r²SCAN+rVV10 run on double perovskite Cs2NaFeCl6 [Fm-3m] finished: ΔHf = -1.92 eV atom⁻¹
DFT (r2SCAN) run on LiCa2SiN3 [C2/c, monoclinic] (remark: without LO-TO splitting) finished: maximum zone-center phonon frequency (no LO-TO splitting) = 900 1/cm